Na4Ba4Se3SF4 (#107) by DFT (PBEsol) → average volume per atom 23 Å3/atom